Simulation summary

VYB4 in P6/mmm, #191 by DFT (PBEsol) -> elastic modulus C33 423.8 GPa, elastic modulus C44 226.7 GPa, direction-averaged Drude plasma frequency 4.001 eV, free-carrier plasma energy in the ab plane 4.475 eV, bare c-axis plasma frequency ωp,c 2.824 eV, orientationally averaged ρλ figure of merit 16.77 10⁻¹⁶ Ω m²
LiPdAu6 in I4/mmm by DFT (PBEsol) -> elastic modulus C33 169.0 GPa, elastic modulus C44 36.77 GPa, Poisson's ratio (Voigt–Reuss–Hill average) 0.404, speed of sound (longitudinal, polycrystalline) 3.409 km s⁻¹, shear sound speed (polycrystalline) 1.371 km s⁻¹, Debye temperature (elastic) 182.9 K
RuMoW in P4/nmm, #129 by DFT (PBEsol) -> elastic modulus C33 325.3 GPa, elastic modulus C44 111.5 GPa, direction-averaged Drude plasma frequency 4.414 eV, free-carrier plasma energy in the ab plane 4.863 eV, bare c-axis plasma frequency ωp,c 3.340 eV, orientationally averaged ρλ figure of merit 10.77 10⁻¹⁶ Ω m²
Nb2MoN3 in P6_3/mmc, #194 by DFT (PBEsol) -> elastic modulus C33 644.8 GPa, elastic modulus C44 154.8 GPa, Poisson's ratio (Voigt–Reuss–Hill average) 0.276, speed of sound (longitudinal, polycrystalline) 8.250 km s⁻¹, shear sound speed (polycrystalline) 4.586 km s⁻¹, Debye temperature (elastic) 700.3 K
ordered CGe3.5Si1.5 in P3m1, #156 by DFT (PBEsol) -> elastic modulus C33 229.9 GPa, elastic modulus C44 49.07 GPa, Poisson's ratio (Voigt–Reuss–Hill average) 0.268, empirically estimated Vickers hardness 7.364 GPa, speed of sound (longitudinal, polycrystalline) 5.727 km s⁻¹, shear sound speed (polycrystalline) 3.222 km s⁻¹
Pt6InAl in P4/mmm by DFT (PBEsol) -> elastic modulus C33 320.8 GPa, elastic modulus C44 103.2 GPa, Poisson's ratio (Voigt–Reuss–Hill average) 0.345, speed of sound (longitudinal, polycrystalline) 4.418 km s⁻¹, shear sound speed (polycrystalline) 2.150 km s⁻¹, Debye temperature (elastic) 290.1 K
Cu2BaP2 in I4/mmm, #139 by r2SCAN meta-GGA -> elastic modulus C33 79.52 GPa, elastic modulus C44 47.00 GPa, Poisson's ratio (Voigt–Reuss–Hill average) 0.278, speed of sound (longitudinal, polycrystalline) 4.631 km s⁻¹, shear sound speed (polycrystalline) 2.567 km s⁻¹, Debye temperature (elastic) 317.6 K
ZnAu2Y3 in P4/mmm, #123 by DFT (PBEsol) -> elastic modulus C33 123.1 GPa, elastic modulus C44 40.35 GPa, direction-averaged Drude plasma frequency 4.097 eV, free-carrier plasma energy in the ab plane 4.211 eV, bare c-axis plasma frequency ωp,c 3.859 eV, orientationally averaged ρλ figure of merit 14.12 10⁻¹⁶ Ω m²
Pt2ScLaGe2 in P-3m1, #164 by DFT (PBEsol) -> elastic modulus C33 161.0 GPa, elastic modulus C44 47.36 GPa, direction-averaged Drude plasma frequency 4.066 eV, free-carrier plasma energy in the ab plane 4.196 eV, bare c-axis plasma frequency ωp,c 3.791 eV, orientationally averaged ρλ figure of merit 18.55 10⁻¹⁶ Ω m²
Na3IF2 in P-3m1, #164 by DFT-LDA -> elastic modulus C33 34.90 GPa, elastic modulus C44 25.18 GPa, Poisson's ratio (Voigt–Reuss–Hill average) 0.284, speed of sound (longitudinal, polycrystalline) 3.947 km s⁻¹, shear sound speed (polycrystalline) 2.166 km s⁻¹, Debye temperature (elastic) 278.1 K
Nb4TaMo in P-3m1 by DFT (PBEsol) -> elastic modulus C33 246.5 GPa, elastic modulus C44 54.38 GPa, direction-averaged Drude plasma frequency 7.439 eV, free-carrier plasma energy in the ab plane 7.397 eV, bare c-axis plasma frequency ωp,c 7.521 eV, orientationally averaged ρλ figure of merit 5.489 10⁻¹⁶ Ω m²
Zr5CN4 in P-6m2, #187 by DFT (PBEsol) -> elastic modulus C33 629.0 GPa, elastic modulus C44 29.18 GPa, Poisson's ratio (Voigt–Reuss–Hill average) 0.330